Task: estimate the HSE06-D3(BJ)//r²SCAN+rVV10 result for the reaction Zr(acac)2* + F* + Hacac(g) → Zr(acac)3* + HF(g) at a top Zr atom (originally bonded to 6 F) on β-ZrF4(100) surface (1.54 nm² cell) (remark: not checked against measurements; a state may be metastable; crowded by its periodic images).
Answer: ΔE of ligand uptake 0.34 eV

Q: What does B2GP-PLYP-D3(BJ)//ωB97X-D3(BJ) give for gaseous GeCl2(NH2)2 (name: diaminodichlorogermane) (remark: not checked against measurements)?
A: The IE_v is 10.37 eV, the adiabatic ionization energy (AIE) is 9.44 eV, the EA_adiab is 0.87 eV and the anion vertical electron detachment energy (VEDE) is 2.73 eV.

Q: What does rev-vdW-DF2 give for the reaction AlH2(iPr-amd)* → AlH(iPr-amd)* + H* on Al-terminated θ-CuAl2(001) (iPr-amd: N,N'-diisopropylacetamidinate) (remark: this method missed its lab check)?
A: The Ea from the adsorbed reactant is 0.58 eV and the transition-state energy referenced to the vapor-phase reactant is -1.28 eV.

Task: estimate the RPBE on rescaled rev-vdW-DF2 geometries result for substitutional P on the Ta site 3.7 Å below the N-terminated ε-TaN(10-11) surface (remark: the same calculation in rev-vdW-DF2 missed its lab check on pure metals; metastable, as a structure with a displaced host atom lies lower).
Answer: reaction energy of P-for-Ta substitution by PH3 gas, with 3/2 H2(g) and solid Ta as by-products 5.44 eV

Q: What does rev-vdW-DF2 give for Al(CH3)I/Mo(111) (remark: this method missed its lab check; some starts fell apart, so it may be short-lived)?
A: The formation energy ΔEf with respect to solid aluminum and gaseous CH4, HI and H2 is -3.24 eV.

Q: What does transition-state theory on r²SCAN+rVV10 give for the reaction O-H* + Ru(cymene)(chd) → O-Ru(cymene)(chd·H)* (Ru(cymene)(chd) = (1,3-cyclohexadiene)(p-cymene)ruthenium) at a full inhibitor layer of acetic acid (bound by AcOH + OH* → C2H3O2* + H2O; 3.4 per nm²) on amorphous SiO2 with 4.1 OH per 100 Å² of surface (1.45 nm² cell, gas at 10 Pa) (remark: not checked against measurements; no saddle was found; one patch of a glass that a learned potential made; the products lie above the transition state; the slab has a lower form; with estimated vibrations)?
A: The lg(rf / s⁻¹) per site, reverse reaction excluded, T = 250 °C is -13.6.

Task: estimate the ωB97X-D3(BJ) result for the gas-phase oxidative addition Ir(C2H4)Cp + NH3 → IrH(C2H4)(NH2)Cp.
Answer: change in entropy from reactants to products at 298 K and 1 bar -156.9 J/(mol K) and zero-point energy difference (products minus reactants) 9.3 kJ/mol

Q: What does transition-state theory on r²SCAN+rVV10 give for the reaction O-H* + Ru(EtCp)2 → O-Ru(EtCp)* + EtCpH (Ru(EtCp)2 = bis(ethylcyclopentadienyl)ruthenium) at a full inhibitor layer of butylphosphonic acid (bound by BuPO3H2 + OH* → PC4H10O3* + H2O; 3.3 per nm²), less one molecule per cell, on amorphous HfO2 with 6.7 OH per 100 Å² of surface (1.19 nm² cell, gas at 10 Pa) (remark: not checked against measurements; an unconfirmed saddle; one patch of a glass that a learned potential made; with estimated vibrations)?
A: The activation energy for reaction out of the adsorbed state from the Arrhenius equation at 250 °C is 2.09 eV, the log10 of the prefactor of the reaction from the adsorbed state in s⁻¹ at 250 °C is 12.2, the base-10 logarithm of the unimolecular rate constant from the adsorbed state in s⁻¹ at 250 °C is -7.8, the log10(k_rev/s⁻¹) at 250 °C is 12.1 and the log10 of the reactive uptake coefficient at 250 °C is -13.6.

Q: What does r²SCAN give for a substitutional Ag impurity at the Ga site (Ag(Ga)) in β-gallium sesquioxide (on the Ga site with 6 O neighbours at a mean 2.00 Å, net spin 1 μB at charge +1 and 2 μB at charge 0) (remark: such values missed their lab check)?
A: The emission linewidth at 0 K for electron capture by the +1 charge state is 0.53 eV.

Q: What does r²SCAN give for heavily As-doped 4H-SiC (P6_3mc) with 2.08% substitution on the C sublattice (1.0×10²¹ cm⁻³) (periodic array of neutral dopants, site beside 4 Si (hexagonal), at the undoped r2SCAN lattice, site symmetry 3m, no spin-orbit coupling) (remark: the same calculation in HSE06 missed its lab check; another form is close in energy, and other methods may prefer it)?
A: The calculated Eg(charged) − Eg(neutral) for the undoped host with as many extra electrons in jellium is -0.009 eV, the optical effective mass m*_opt of the dopant-free host with as many extra electrons and a uniform neutralizing background is 0.429 m0 and the unscreened ħω_p (undoped host, same electron count, jellium background) is 1.80 eV.

Task: estimate the r²SCAN+rVV10 result for BCl3 adsorbed on bare bixbyite In2O3(111) (coverage 0.56 per nm², intact) (remark: at best metastable, as a reacted form is lower in r2SCAN+rVV10).
Answer: surface distortion energy 0.68 eV, deformation energy of the adsorbate 2.30 eV, adsorbate-surface interaction energy E_int at the adsorbed geometry -5.56 eV, E_ads,nl (nonlocal dispersion part of the adsorption energy) -0.40 eV, adsorption ΔZPE 0.03 eV and top harmonic vibrational wavenumber of the adsorbate 1050 1/cm

Q: What does r²SCAN on r²SCAN+rVV10 geometries give for an isolated slab with 8 metal-atom layers built from bulk ferroelectric Pca21 ZrO2 in the (011) orientation (polar axis c, with 1 HF taken up on each face per 38 Å² cell) (remark: not checked against measurements; includes the effect of the field from its faces' net charge; it may have no barrier to the lower form; only metastable)?
A: The slab energy in excess of the bulk crystal and free HF at 0 K, divided by the total area of both surfaces is 0.645 J m-2 and the ΔE vs. bulk m-phase (P21/c) and free HF at 0 K is 240.3 meV per cation.

Task: estimate the ωB97M-V/SMD//B3LYP-D4 result for the aqueous cleavage of the Si-O bond of Si(CH3)3-OSi(OH)3 (a cluster model of a silylated oxide or low-k film) by HF with HCl (3 further explicit waters, etchant at 1 mol/L, its parts already together, direct path with no adduct) (remark: this method missed its lab check).
Answer: gas-phase electronic term ΔE‡_gas of the Gibbs energy of activation at 25 °C 32.7 kJ/mol, implicit solvation term in ΔG‡ (25 °C) -13.5 kJ/mol, zero-point energy contribution to the Gibbs free energy of activation at 25 °C 11.5 kJ/mol, thermal contribution to the activation enthalpy (excluding zero-point energy) at 25 °C 0.0 kJ/mol and contribution of the entropy of activation to ΔG‡ at 25 °C (−TΔS‡) 56.7 kJ/mol

Q: What does HSE06 on r²SCAN geometries give for Zn on Ga's site at the Ga core of the 30° Shockley partial in GaAs (F-43m) (Burgers vector 1/6⟨112⟩, line along ⟨110⟩, glide plane (111), core structure: glide set, with its core atoms paired along the line, one defect per 16.0 Å of line) (remark: the same calculation in r2SCAN missed its lab check in Si; includes the potential of a charged line, which depends on the cell)?
A: The defect–dislocation binding energy at EF = EV + 0.42 eV, positive for attraction is 0.82 eV and the defect–dislocation binding energy at EF = EV + 1.27 eV, positive for attraction is 0.02 eV.

Task: estimate the r²SCAN result for an O atom (bonded to 1 In and 2 Ga; 3.24 Å from the defect) at an O vacancy holding one H (charge -1; as H on metal; the missing O was bonded to 2 In, 1 Ga and 1 Zn; nearest metals Ga at 1.8 Å, Zn at 1.9 Å, In at 2.3 Å, In at 3.5 Å and In at 3.6 Å) in a-InGaZnO4 model prepared by cooling at 270 K/ps (remark: such values missed their lab check; a learned potential made the glass; metals trap two of the electrons, and in HSE06 such forms are almost never as stable as charge +1; includes a lasting rearrangement of the glass).
Answer: C_Q(¹⁷O) 4.30 MHz and asymmetry ηQ of the quadrupole coupling tensor 0.38

Task: estimate the ωB97X-D3(BJ) result for the gas-phase reaction Hf(MeCp)2(CH3)2 + SiH3OH → Hf(OSiH3)(MeCp)2(CH3) + CH4 (second reactant: a molecular model of a lone silanol, in its smallest model; surface modeled: silica).
Answer: change in entropy from reactants to products at 298 K and 1 bar -27.6 J/(mol K) and zero-point energy difference (products minus reactants) 2.5 kJ/mol